First-principles data

| compound | space group | case | method | remark | result |
|---|---|---|---|---|---|
| LaSb3O9 | Cmcm | Ni on Sb's site, site 8f at 0 0.38 0.59 | r2SCAN with HSE06 band edges | further charges may be stable | trap depth Ec − Et (3-/2-) 0.16 eV |
| Cu2HgO4 | I4_1/a, #88 | F at the O position | r2SCAN with HSE06 band edges | further charges may be stable | trap depth Ec − Et (0/+) 0.35 eV |